DFT results

BaSrPb4 (P21/m), 2 + 2 superlattice; r2SCAN; mean distance from Ba to its 6 nearest neighbours: 3.507 Å; mean distance from Sr to its 6 nearest neighbours: 3.417 Å